Q: What does r2SCAN+rVV10 give for Pb6MoO6(BO3)2 (Cmcm, no. 63)?
A: The energy separation ΔE to the next valence band is 0.40 eV.

Q: What does r2SCAN+rVV10 give for C15H16O2S2 (P-1)?
A: The effective mass m_n* for electrons 15° away from [111] is 3.5 m_0, the effective mass m_n* for electrons 15° away from [01−1] is 4.3 m_0 and the effective mass m_n* for electrons 27° away from [1−10] is 20 m_0.